Simulation summary

compound; space group; functional; minimum optical phonon frequency ω_min at the Γ point (imaginary modes negative) [cm-1]
Ba4AsI5; C2/m; DFT (PBEsol); 15.65